Calculated properties

r²SCAN+rVV10 predicts that SrNi2Ge (P63/mmc) (anion: Ge) has a hydrolysis reaction energy ΔE for GeH4 generation of -1.88 eV per H₂O.